First-principles data

Task: estimate the rev-vdW-DF2 result for Si$_3$I$_6$Cl$_2$ (space group No. 5).
Answer: E$_f$ -0.36 eV/atom